Computed values

palladium silicide (10-10)/silicon carbide (110) [F-43m] interface by r2SCAN+rVV10 → minimum interfacial distance 1.88 Å, interface dipole Δ -0.374 eV
gold(110)/strontium cyanamide (01-12) interface by r2SCAN+rVV10 → minimum interfacial distance 2.32 Å, interface dipole Δ 1.72 eV
silver(111)/zinc metatitanate (0001) interface by r2SCAN+rVV10 → minimum interfacial distance 2.64 Å, interface dipole Δ 0.0429 eV
chromium(100)/beryllium oxide (10-10) interface by r2SCAN+rVV10 → minimum interfacial distance 2.13 Å, interface dipole Δ 0.452 eV
copper germanium telluride (010)/tetragonal germanium dioxide (100) interface by r2SCAN+rVV10 → minimum interfacial distance 2.17 Å, interface dipole Δ -1.01 eV
scandium monosulfide (100)/strontium oxide (100) interface, lattice match 2 by r2SCAN+rVV10 → minimum interfacial distance 1.95 Å, interface dipole Δ 1.62 eV
cubic zinc sulfide (100)/rhombohedral lanthanum aluminate (01-12) interface, lattice match 3 by r2SCAN+rVV10 → minimum interfacial distance 1.88 Å
V3B2(110)/barium hexafluorostannate (01-12) interface by r2SCAN+rVV10 → minimum interfacial distance 2.03 Å, interface dipole Δ 0.639 eV